Simulation summary

| Compound | Space group | Case | Theory | Remark | Result |
|---|---|---|---|---|---|
| Fe3Al3Si2 | P-1 | (10-1) surface | DFT (r2SCAN) | - | work function 4.09 eV |
| Sc5Sb4Te | Immm | (105) surface | r²SCAN+rVV10 | - | surface energy 0.69 J/m2 |
| lanthanum nitride | I4mm | (110) surface | DFT (r2SCAN) | - | ionization energy 2.76 eV |
| Cs2Ba2(CO3)3 | I213 | - | r²SCAN+rVV10 | - | shear modulus 16 GPa; Young's modulus 43 GPa |
| Cu4Al7SbO16 | P2/m | - | PBE0 | the magnetic order is undecided | largest atomic moment 0.74 μB; magnetisation 0.08 T; lead of parallel spins over the best other order 0.0 meV per magnetic atom |
| AgAlTeSe | Cc | - | hybrid DFT (HSE06) | - | computed least direct gap 2.15 eV; computed band gap with spin-orbit coupling 2.04 eV |
| RbIn3S5 | P2/m | - | r²SCAN+rVV10 | - | bulk modulus 43 GPa |
| DyCr4Al8 | I4/mmm | - | DFT (r2SCAN) | - | bulk modulus 98 GPa |
| Y16Rh15In | Fm-3m | - | DFT (r2SCAN) | - | computed band gap 0.00 eV |
| Ca26MnO27 | Fm-3m | - | r²SCAN0 | - | computed band gap 5.55 eV |
| Cs2WSe4 | Pnma | (100) surface | r²SCAN+rVV10 | - | surface energy 0.24 J/m2 |
| Y6WO12 | R-3 | gap: HSE06 | the Bethe-Salpeter equation (on r²SCAN's bands, from HSE06's gap) | - | photon energy of the first bright exciton (counted from HSE06's gap) 3.88 eV |
| V2Pt3 | I4/mmm | - | DFT (PBEsol) | - | volume 14.0 Å³/atom |
| orthorhombic manganese germanium nitride | - | carbon in an interstitial position (C_i) | DFT (r2SCAN) | - | volume that one added C atom takes up 8.3 Å³; change of the cell's net moment with one C atom added 0.00 μB |
| Ag2SiTe2Se | Cmc21 | - | r²SCAN+rVV10, without spin-orbit coupling, at 300 K | - | density-of-states mass of the electrons 0.15 mₑ; density-of-states mass of the holes 1.19 mₑ |
| Na2ZnPtO4 | P2/c | - | a calculation of effective masses (r²SCAN on HSE06's structure, without spin-orbit coupling) | - | holes' distance to the next band at their edge 0.37 eV |
| CdP2 | Pna21 | - | the study of doping limits (r²SCAN, against HSE06's band edges) | - | n-type doping limit below the conduction-band bottom -0.051 eV; p-type doping limit above the valence-band top -0.34 eV |
| TiTaMo | C2/m | (010) surface | r²SCAN+rVV10 | - | surface energy 2.79 J/m2 |
| HgTeSe2 | P21/c | (001) surface | r²SCAN+rVV10 | - | surface energy 0.26 J/m2 |
| Hf2Ni3Cu4 | C2/m | - | DFT (r2SCAN) | - | energy of formation -0.32 eV/atom |
| alacranite (As8S9) | P2/c | interstitial Li | the study of a defect (r²SCAN+rVV10, against HSE06's band edges) | - | defect's formation energy in mid-gap, under the growth that favours it 0.72 eV; interstitial's formation energy in mid-gap, from its element -1.61 eV |
| orthorhombic Y3Ge5 | - | (031) surface | RPBE | - | adsorption energy of O by RPBE -1.411 eV |
| Rb2SnO2S | Cmcm | (110) surface, atoms: as cut, against: Si | HSE06, as a correction to r²SCAN+rVV10 | - | ionisation energy by HSE06 3.54 eV; electron affinity by HSE06 0.07 eV |
| Ni3Pd4 | C2/m | - | DFT (r2SCAN) | - | density 10.73 g/cm³; energy above competing phases 50 meV/atom; cohesive energy 4.30 eV/atom; states at Fermi level 1.01 per eV per atom |
| MnFe14Co | R3m | - | DFT (r2SCAN) | - | net moment 2.65 μB/atom |
| CaZn2As2 | P-3m1 | elements: Ca and Zn | r²SCANh | - | energy of the cheapest swap of Ca and Zn 2.76 eV |
| SrSmAlO4 | I4mm | - | r²SCAN+rVV10 | - | mean electron mass 0.55 m_e |
| Cu2CdGeTe2S2 | C2 | zinc in an interstitial position (Zn_i) | the study of a defect (r²SCAN, against HSE06's band edges) | - | defect's formation energy in mid-gap, under the growth that favours it 2.40 eV; interstitial's formation energy in mid-gap, from its element 1.15 eV |
| KSc3Se4 | P63/mmc | - | r²SCAN+rVV10 | - | volume 22.8 Å³/atom |
| Co19Si8B4 | C2 | (021) surface | DFT (r2SCAN) | - | surface energy 2.38 J/m2 |
| gallium(III) phosphide | - | - | r²SCAN+rVV10 | no self-trapped carrier was found | electron self-trapping energy 0.00 eV; self-trapping energy of an electron on a metal or metalloid 0.00 eV |
| Sc2NiP | Amm2 | - | DFT (r2SCAN) | - | bulk modulus 118 GPa |